First-principles data

tetragonal WRu₈ [I4/mmm, tetragonal] / WC / electronic DOS in a window of about ±0.2 eV centered on the Fermi energy: 1.085 states/eV per atom
cubic silver [Pm3̄n, cubic] / HSE06 hybrid DFT / electronic DOS in a window of about ±0.2 eV centered on the Fermi energy: 0.211 states/eV per atom
B20 chromium monogermanide [P2₁3, cubic], tetrahedral spin order / r2SCAN meta-GGA / electronic DOS in a window of about ±0.2 eV centered on the Fermi energy: 0.587 states/eV per atom / largest atomic spin magnetic moment: 2.556 μ_B
tetragonal Mg₄Sc₅Ni [P4/mmm, tetragonal], under uniaxial strain of +2% in the [001] direction, other dimensions fixed / OFR2 / electronic DOS in a window of about ±0.2 eV centered on the Fermi energy: 0.960 states/eV per atom
tetragonal TaTi [P4/nmm, tetragonal] / BEEF-vdW / electronic DOS in a window of about ±0.2 eV centered on the Fermi energy: 1.919 states/eV per atom / ⟨v_F⟩: 3.218 10⁵ m/s
tetragonal Ir₃Ag₂Cu₂ [I4mm, tetragonal] / DFT-LDA / electronic DOS in a window of about ±0.2 eV centered on the Fermi energy: 0.736 states/eV per atom
orthorhombic V₆WFe [Amm2, orthorhombic], +1% biaxial strain in (001), no Poisson relaxation / r2SCAN meta-GGA / electronic DOS in a window of about ±0.2 eV centered on the Fermi energy: 1.066 states/eV per atom / strain energy: 3.703 meV per atom / avg. in-plane stress (+ = tension): 4.485 GPa
monoclinic MnRh₂Ni₆ [C2/m, monoclinic] / HISS / electronic DOS in a window of about ±0.2 eV centered on the Fermi energy: 0.311 states/eV per atom / spin polarization around the Fermi energy: -37.76 % / largest atomic spin magnetic moment: 4.043 μ_B
Zr2AuGa3 [R-3m] / MN12-SX / electronic DOS in a window of about ±0.2 eV centered on the Fermi energy: 0.318 states/eV per atom
aluminum / rSCAN / electronic DOS in a window of about ±0.2 eV centered on the Fermi energy: 0.370 states/eV per atom / ⟨v_F⟩: 14.87 10⁵ m/s
tetragonal CoNi₅ [P4/mmm, tetragonal], biaxially strained by +0.5% in the (001) plane / HSE03 / electronic DOS in a window of about ±0.2 eV centered on the Fermi energy: 0.499 states/eV per atom / spin polarization around the Fermi energy: -59.18 % / largest atomic spin magnetic moment: 2.140 μ_B
tetragonal Cu₅Zn₄Sn [P4/mmm, tetragonal] / BEEF-vdW / electronic DOS in a window of about ±0.2 eV centered on the Fermi energy: 0.275 states/eV per atom